DFT results

Crystal	Case	Method	Remark	Atomic s spin population ρ_s in the PAW sphere [electrons]	Atomic p spin population (PAW sphere) [electrons]
a-InGaZnO₄	O atom (neighbours Ga at 1.84 Å (which has 4 O), Zn at 1.92 Å (3 O), Zn at 1.94 Å (5 O); 2.42 Å from the defect) at interstitial H (charge 0; as H on metal; nearest metals Zn at 1.7 Å, Zn at 2.0 Å, Ga at 2.7 Å, Zn at 2.9 Å and In at 3.2 Å)	r²SCAN	a learned potential made the glass; this form is never the stable one in HSE06	0.004	0.131